Computed values

DD-PBE0 on HSE06 geometries predicts that a H–Ta defect pair (H_{i}–Ta_{Zr}) in m-ZrO2 (charge +1, spin 1/2, about C1 symmetry, nucleus: Ta with 7 O at 2.06 to 2.20 Å and 1 H at 2.36 Å, part of the defect and with the most spin) (remark: transition-metal guests' couplings missed their lab check; this charge is never the stable one; much of the isotropic part may be the PAW potential's error; the PAW potential made test molecules' isotropic parts too large; the orbital term is left out, and may be large; the isotropic part lacks core polarization) has an A_iso(¹⁸¹Ta) of -509 MHz.
PBEsol on HSE06 geometries predicts that Al on Hf's site next to Ta on Hf's site in HfZrO4 in Pc (polar orthorhombic phase, Hf and Zr in alternate (001) planes, charge +1, spin 1/2, about C1 symmetry, nucleus: Ta with 7 O at 1.92 to 2.28 Å, part of the defect, 4.18 Å from the atom with the most spin) (remark: transition-metal guests' couplings missed their lab check; the PAW potential made test molecules' isotropic parts too large; the isotropic part lacks core polarization) has an A_iso(¹⁸¹Ta) of 0.01 MHz.